First-principles data

1. copper rhodium iodide Cu₂RhI₆ (R3̄, no. 148): rVV10 formation energy -0.50 eV/atom
2. Li₂TlAsS₄ (I4̄2m, no. 121): AM05 formation energy -0.59 eV/atom
3. YSc2InN4 (Imma): SevenNet-l3i5 (machine-learned potential) formation energy -1.31 eV/atom
4. Cu₃Ni₃Sn₂ intermetallic (Pm, no. 6): rMS-RPBEl (remark: doubtful: it includes the strain energy of another functional's geometry) formation energy -0.11 eV/atom